DFT results

## bimolecular gas-phase insertion step GeH2 + TaCl5 → Ta(GeH2Cl)Cl4
ωB97X-D3(BJ) results
d(Ta-Cl) for the reacting bond of reactant 1: 2.27 Å
Mayer bond index for the Ta-Cl bond that reacts in the first reactant: 1.22
Hirshfeld stockholder charge of the first reactant's tantalum atom: 0.61 e

## entrance-channel complex of the gas-phase Ta(CH3)3Cl2 + CH3CH2OH → Ta(CH3CH2O)(CH3)3Cl + HCl protolysis, singlet
ωB97X-D3(BJ) results
length of the Ta–Cl bond that is cleaved in the reaction: 2.35 Å
Ta-Cl MBO (bond broken on reaction): 1.08
length of the H–O bond that is cleaved in the reaction: 0.97 Å
H-O MBO (bond broken on reaction): 0.94
r_Ta–O (bond formed during the reaction): 2.46 Å
Mayer bond order for the tantalum–oxygen bond established in the course of the reaction: 0.24